compound	space group	system	theory	E(compound) − E(competing-phase mixture) in BEEF-vdW [meV/atom]
SrBe₂Ge₂	P4/nmm	compare: mixture	BEEF-vdW against the same mixture	85
Heusler ScAu₂Al	-	compare: mixture	BEEF-vdW against the same mixture	-14
MoCoB	Pnma	compare: mixture	BEEF-vdW against the same mixture	-12
MgPdAs	F-43m	compare: mixture	BEEF-vdW against the same mixture	41
YAl2Si2	P-3m1	compare: mixture	BEEF-vdW against the same mixture	16
Ti₃CdB₄	R-3m	compare: mixture	BEEF-vdW against the same mixture	32
Rh₃InPb₂	P-6m2	compare: mixture	BEEF-vdW against the same mixture	23